Simulation summary

Within ωB97M-V/SMD//B3LYP-D4, the first intermediate in the aqueous oxidation of the Si-H bond of SiF3-H by peracetic acid with HF (3 further explicit waters, etchant at 1 mol/L, its parts already together, multistep oxidation; at this point: adduct) is found to have a bond order (Wiberg) of the Si–H linkage to the departing fragment of 0.83, an intrinsic atomic orbital partial charge on the central silicon atom of 1.76 e, an IAO-derived partial atomic charge on the H being displaced of -0.24 e and a bond order (Wiberg) of the new Si–O linkage of 0.59.
the first intermediate in the aqueous cleavage of the Si-H bond of Si(SiH3)2F-H (a cluster model of silicon) by NH2O⁻ (3 further explicit waters, etchant at 1 mol/L, associative path; at this point: adduct) was studied in ωB97M-V/SMD//B3LYP-D4, where its bond order (Wiberg) of the Si–H linkage to the departing fragment equals 0.90, its intrinsic atomic orbital partial charge on the central silicon atom equals 0.78 e, its IAO-derived partial atomic charge on the H being displaced equals -0.18 e and its bond order (Wiberg) of the new Si–O linkage equals 0.49.
the transition state in the aqueous oxidation of the Si-H bond of SiH3-H by peracetic acid with HF (3 further explicit waters, etchant at 1 mol/L, its parts already together, one-step oxidation; at this point: Si-O forms, H-O forms, Si-H breaks, O-O breaks and 4 H transfers) was studied in ωB97M-V/SMD//B3LYP-D4, where its bond order (Wiberg) of the Si–H linkage to the departing fragment equals 0.63, its intrinsic atomic orbital partial charge on the central silicon atom equals 0.76 e, its IAO-derived partial atomic charge on the H being displaced equals -0.12 e and its Wiberg bond index (WBI) for the incipient Si–O bond equals 0.42.